compound  space group  system  theory  remark  result
N2H4 on CH2CHCH2-precovered Rh(211) (2.8 CH2CHCH2/nm²)  -  1.07 nm² cell  RPBE//rev-vdW-DF2  the same calculation in rev-vdW-DF2 missed its lab check on clean surfaces  surface binding energy of the adsorbate, Eb (negative if bound) -0.14 eV; ΔE_ads relative to the clean surface (positive = weaker adsorption) 0.79 eV
hexagonal titanium diboride(10-10)  No. 191  AlB2-type structure, 15.7 Å slab, with a stepped cut in a cell of 3.02 × 6.45 Å, for the Ti atom 2.46 Å below the outermost atom  r2SCAN  r2SCAN probably overstates the clean faces' magnetism  net Bader charge 1.54 e; shortest titanium-boron distance 2.376 Å
Zn2SnO4 (P4122) containing 7.7×10²⁰ cm⁻³ substitutional Ti on Sn sites (6.25% site fraction)  -  periodic array of neutral dopants, at the undoped r2SCAN lattice, no spin-orbit coupling  LAK on r2SCAN geometries  not checked against measurements  CB group velocity divided by that of the pristine host, corrected for supercell folding and taken at the level one electron per impurity atom would reach 0.96; conduction-band spectral weight after unfolding, at the energy one electron per impurity atom would reach 94 %; Ti character of the conduction band at the Fermi level corresponding to one electron per dopant 2.7 %; projected weight of the undoped conduction band on the atom to be replaced, at the level one electron per dopant would reach 1.4 %
a-InZnO (In:Zn = 5:1)  -  Zn atom (neighbours O at 1.92, 1.96 and 1.99 Å; H at 1.77 Å; nearest metal Zn at 2.80 Å; 1.77 Å from the defect) at an O vacancy holding one H (charge +1; as H on metal; the missing O was bonded to 1 In and 2 Zn; nearest metals Zn at 1.8 Å, Zn at 1.9 Å, In at 2.0 Å, In at 3.2 Å and In at 3.7 Å)  LAK ΔSCF on r2SCAN geometries  not checked against measurements; a learned potential made the glass; without the cell's charged background, about 0.2 eV higher per unit of positive charge  core-electron binding energy shift ΔCEBE of Zn 2p from the Zn mean in the defect-free film 0.40 eV
monoclinic ZrO2  P21/c  Ir on Zr's site, charge -2, spin 1/2, about C1 symmetry, nucleus: Zr with 7 O at 2.05 to 2.34 Å, 3.63 Å from the atom with the most spin  r2SCAN on HSE06 geometries  hardly checked against measurements for such a metal; this charge is never the stable one; the isotropic part is numerically unsure by about 3 MHz; the isotropic part lacks core polarization; in a test radical the isotropic part was over 25% off the all-electron value  a_iso(⁹¹Zr) -10.7 MHz
4H-carborundum  -  Si–C defect pair (Si(C)–C(Si)), 4H polytype, charge +1, spin 1/2, on the hexagonal site of C and the quasi-cubic site of Si, about Cs symmetry, nucleus: C with 1 C at 1.65 Å and 3 Si at 1.90 to 1.96 Å, 2.71 Å from the atom with the most spin, mean of 2 alike  HSE06  -  A(¹³C) principal value (smallest in magnitude) 2.36 MHz; A(¹³C) principal value (second largest in magnitude) 2.76 MHz; ¹³C hyperfine principal value Azz (largest in magnitude) 6.65 MHz; core polarisation term of the ¹³C isotropic HFCC -1.31 MHz
rhombohedral barium titanium oxide  -  Ce-for-Ti substitution (Ce(Ti))  DD-RSH-CAM  this charge state isn't settled  nearest-neighbour distance dNN of Ce (neighbour: O), charge +1 2.15 Å; off-center displacement of Ce (charge state +1) 0.19 Å; nearest-neighbour distance dNN of Ce (neighbour: O), charge 0 2.15 Å; off-center displacement of Ce (charge state 0) 0.19 Å
near-interface H interstitial in Al2O3/Ge(001)  -  0.3 Å into the Ge from interface 2, the lower (001) face of Ge against Al2O3, bonded to 1 O at charge +1, bonded to 1 O at charge -1, Fermi level at the VBM of Ge, against H2 molecules  HISS  one site in one model; not checked against measurements  defect formation energy E_f for q = +1 -0.82 eV
tetragonal tungsten silicide  No. 139  vacancy-mediated migration of Pd, on W's site, paired with a vacancy of W  r2SCAN  -  net atomic charge of Pd from Bader analysis, lowest-energy state -0.63 e; magnetic moment of Pd in the lowest-energy state 0 μB; relaxation volume Ω_rel of the lowest-energy state -0.5 Å^3; shortest Pd–Si interatomic distance in the most stable configuration 2.54 Å; shortest Pd–W interatomic distance in the most stable configuration 3.13 Å
Ge (Fd-3m) doped with 0.781 at.% substitutional Be (3.4×10²⁰ cm⁻³)  -  periodic array of neutral dopants, at the undoped r2SCAN lattice  r2SCAN  -  mean lattice strain Δa/a on cell relaxation -0.130 %; dopant-induced linear strain normalized to dopant density -3.80 Å^3
rock-salt MgO:Ga,Li with 1 Ga_Mg and 1 Li_Mg in 16 formula units  -  lowest arrangement found, stress-free, space group I4/mmm  DD-PBE0 on r2SCAN+rVV10 geometries  not checked against measurements  calculated electronic band gap 7.8 eV
RhAl  Pm-3m  Co on Al's site  RPBE on r2SCAN geometries  not checked against measurements  solution energy of Co relative to bulk Co and bulk Al 2.09 eV
hydroxylated α-cristobalite SiO2(101) (single silanols, 4.9 OH/nm²)  -  C atom (in C7H9MgO3; bonded to O and 3 C) of the adsorbed product of the step O-Mg(EtCp)* + O3 → O-Mg(EtCpO3)* (earlier: Mg(EtCp)2 binds at O-H and loses EtCp as EtCpH), coverage 0.61 per nm²  PBEsol ΔSCF on r2SCAN+rVV10 geometries  its lab check passed, but had no case like this; the product may have lower forms  BE(C 1s) relative to E_vac of the surface prior to adsorption (single-line experimental calibration) 291.34 eV
α-aluminium oxide  -  Zn–Y defect pair (Zn(Al)–Y(Al)), charge -1, atom: Y with 6 O at 2.04 to 2.33 Å, part of the defect  r2SCAN ΔSCF  such values missed their lab check, which had only other elements  Y 3d core-level binding energy shift relative to substitutional Y on the Al site in charge state 0 -0.53 eV; initial-state Y 3d binding-energy shift with respect to the Y_Al defect with charge 0 -0.55 eV; core-hole screening contribution to the Y 3d binding-energy shift with respect to substitutional Y_Al with charge 0 0.02 eV
AlH(CH3)2 adsorbed on the Al/Sc-terminated (111) surface of Al3Sc at an acetylacetonate precoverage of 2.5 nm⁻²  -  2.03 nm² cell, acac: acetylacetonate  rev-vdW-DF2  this method missed its lab check on clean surfaces; an adsorbed state may be short-lived; the clean surface's cell may differ in width  ΔE_ads relative to the clean surface (positive = weaker adsorption) 0.25 eV
one Cl atom replacing one O atom in a-InGaZnO4  -  -  HISS  a learned potential made the glass; not checked against measurements; some of its traps are shallow in r2SCAN, and may ionise in a larger cell  SD of the (+1/-1) CTL over sites 0.49 eV
In-Ga-Zn oxide (amorphous, 1:3:2 metal atomic ratio)  -  O atom (bonded to 2 Ga and 1 Zn; 2.64 Å from the defect) at an O vacancy (charge +2; the missing O was bonded to 3 Ga and 1 Zn; nearest metals Ga at 2.1 Å, Ga at 2.3 Å, Ga at 2.3 Å, Zn at 2.4 Å and Ga at 3.0 Å)  r2SCAN  not checked against measurements; a learned potential made the glass; without the cell's charged background, about 0.2 eV higher per unit of positive charge; with the core hole its sign may differ  initial-state oxygen 1s core-electron binding energy minus its mean value in the film without defects 0.47 eV; O 1s binding energy shift in the initial-state approximation, relative to the same atom without the defect 0.62 eV
bare (10-10) β-Si3N4  -  surface N atom (bonded to 4 Si; 1.9 Å below the adsorbate-free surface's top heavy atom; one of 2 alike) beside reacted InMe3 (split into CH3In (on N) and 2 × CH3 (on Si)), coverage 0.76 per nm²  r2SCAN+rVV10  other products may be lower  minimum bond distance r_min(N–Si) 1.83 Å; largest bonded N–Si distance 2.15 Å
hydroxylated (001) surface of monoclinic HfO2 with 7.6 bridging OH groups per nm²  -  O atom (in MoO2; bonded to Mo, and to Hf of the surface) of the adsorbed product of the step O-H* + O-MoO2Cl* → (O)2MoO2* + HCl (earlier: MoO2Cl2 binds at O-H and loses Cl as HCl), coverage 0.95 per nm²  PBEsol ΔSCF on r2SCAN+rVV10 geometries  not checked against measurements; the product may have lower forms  chemical shift ΔEb of the oxygen 1s binding energy relative to oxygen bonded to molybdenum in MoO2Cl2 vapour -2.75 eV
In-Ga-Zn oxide (amorphous, 3:1:1 metal atomic ratio)  -  O atom (bonded to 1 In and 3 Zn; 2.96 Å from the defect) at an O vacancy with one H 3.6 Å away (charge -1; as H on metal; the missing O was bonded to 2 In and 1 Zn; the metals nearest to the vacant site are In at 1.6 Å, In at 2.1 Å, In at 2.2 Å, Zn at 2.6 Å and Zn at 3.1 Å)  r2SCAN  not checked against measurements; a learned potential made the glass; it may ionize in a larger cell; metals trap two of the electrons, and in HSE06 such forms are almost never as stable as charge +1; without the cell's charged background, about 0.2 eV higher per unit of positive charge; with the core hole its sign may differ  initial-state oxygen 1s core-electron binding energy minus its mean value in the film without defects 0.28 eV; O 1s binding energy shift in the initial-state approximation, relative to the same atom without the defect 0.33 eV
first transition state in the aqueous cleavage of the Si-N bond of Si(OSiH3)3-NHSiH3 (a cluster model of silicon oxynitride) by H3PO4 with H3O⁺  -  3 further explicit waters, etchant at 1 mol/L, its parts already together, associative path; at this point: Si-O forms  B3LYP-D4/C-PCM  -  length of the Si–N bond to the leaving group 1.858 Å; unsigned wavenumber of the imaginary mode 69 cm^-1; silicon–oxygen separation along the forming bond 2.376 Å; forming bond–leaving group bond angle 176 degrees
cuprite dicopper oxide  -  H–Zn defect pair (H(i)–Zn(Cu)), charge 0, atom: Cu with 2 O at 1.88 to 1.90 Å and 1 H at 1.94 Å, 1.9 Å from the defect  PBEsol ΔSCF on r2SCAN geometries  such values missed their lab check, which had only other elements  binding-energy shift of the Cu 2p photoemission peak from its position in the defect-free material -0.33 eV
ZrO2 (polar orthorhombic Pca2₁) doped with La on 6.25% of the cation sublattice and charge-balanced by vacancies on 1.56% of O sites  -  (001) film at +1% biaxial strain, one quasi-random Zr30La2O63 cell, uniform polarization reversal through the tetragonal structure  r2SCAN+rVV10  this method missed its lab check; the tetragonal structure is distorted; real films switch at far lower fields  theoretical intrinsic coercivity from the steepest slope of the polarization-reversal path, forward 11.4 MV/cm; backward intrinsic coercive field (maximum-slope estimate from the switching path) 6.2 MV/cm
a-InZnO (In:Zn = 2:1)  -  O atom (neighbours Zn at 1.92 Å (which has 4 O), Zn at 1.93 Å (4 O), Zn at 1.95 Å (4 O), Zn at 1.99 Å (4 O)), defect-free, quenched sample 3, 1 eV broadening, energy scale calibrated to ZnO's measured peak  r2SCAN with a full core hole  such values missed their lab check; a learned potential made the glass  O K-edge absorption threshold (taken at a cross-section of 0.25 Mb) 532.76 eV; E_centroid (O K-edge XAS, 528–548 eV) 538.67 eV; O K-edge absorption peak energy (single peak) 535.5 eV
trigonal Ni2Al3  No. 164  Al diffusion via vacancies, self-diffusion  r2SCAN  not checked against measurements; activation energies built on it missed their lab check  barrier to migration parallel to the (001) plane 0.73 eV; upper bound on the 3D migration barrier 1.04 eV
missing Si atom close to the Al2O3/Si(001) heterointerface  -  3.0 Å into the Si from interface 2, the lower (001) face of Si against Al2O3, at a site bonded to 4 Si  HSE06  one site in one model; includes a wider rearrangement of the stack; this method missed its lab check  Et − Ev (-1/-2), Si 0.81 eV; E_CBM(Si) − ε(-1/-2) 0.32 eV; (-1/-2) charge transition level above the VBM of amorphous Al2O3 4.22 eV; Ec − E(-1/-2), amorphous Al2O3 1.21 eV
ZrB2  P6/mmm  C migration by the interstitial mechanism, on the way C takes a site of B and pushes that atom out  RPBE on rescaled r2SCAN geometries  not checked against measurements  migration energy Em within the (001) plane excluding ZPE 1.19 eV; activation energy for migration in the (001) plane including r2SCAN zero-point energy 1.14 eV
cubic magnesium monoxide  No. 225  F–B defect pair (F(O)–B(Mg)), charge 0, atom: B with 2 O at 1.46 to 1.47 Å and 3 Mg at 2.30 to 2.35 Å, part of the defect  PBEsol ΔSCF on r2SCAN geometries  such values missed their lab check, which had only other elements  B 1s core-level binding energy shift relative to substitutional B on the Mg site in charge state +1 -3.08 eV
Ti(NMe2)4 adsorbed on hydroxylated β-Ga2O3(010), with 5.8 terminal OH and 5.8 bridging OH per nm²  -  coverage 0.73 per nm², reacted: TiC8H25N4 (with H from the surface, on O)  rev-vdW-DF2//r2SCAN+rVV10  not checked against measurements; other products may be lower  energy change on reactive adsorption of the gas-phase molecule (negative if exothermic) -1.33 eV
a-InGaO (In:Ga = 1:5)  -  O atom (bonded to 3 Ga; 2.66 Å from the defect) at interstitial H (charge -1; as H on metal; nearest metals Ga at 1.6 Å, Ga at 2.3 Å, Ga at 2.4 Å, Ga at 2.9 Å and In at 3.2 Å)  LAK on r2SCAN geometries  such values missed their lab check; a learned potential made the glass; usually not the lowest form at this charge  oxygen-17 quadrupolar coupling C_Q 6.80 MHz
pristine Ir(111)  -  ordered monolayer of the thiol C10H5F17S (R-SH → RS* + ½ H2, R = 1H,1H,2H,2H-perfluorodecyl), 2.24 molecules per nm², 1 per cell  optB88-vdW on rev-vdW-DF2 geometries  this kind of calculation missed its lab check; such changes were mostly too negative; noisy by about 0.05 eV  WF shift vs. uncoated substrate -0.46 eV
Ni2Si  Pnma  Ar migration by the interstitial mechanism, at rest Ar takes a site of Si and pushes that atom out, in the slowest direction, along [001]  r2SCAN + harmonic transition-state theory  not checked against measurements; the whole cell distorts with the interstitial, so it may depend much on the cell's size; the small cell strains the interstitial, raising its energy; the small cell strains the saddle, raising its energy; one hop wasn't confirmed by a DFT saddle, so a barrier may be higher; a lower path may have been missed; most of the impurity would be trapped at vacancies, so a measured diffusivity would be lower; reaching this path from the most stable site may cost more  log10 of the diffusion coefficient in m²/s at 100 °C -21.4; log10 of the diffusion coefficient in m²/s at 400 °C -15.0; log10 of the diffusion coefficient in m²/s at 800 °C -12.1; Arrhenius activation energy Ea of diffusion at 400 °C 1.05 eV; log10 of the diffusion pre-exponential factor D0 (m²/s) at 400 °C -7.2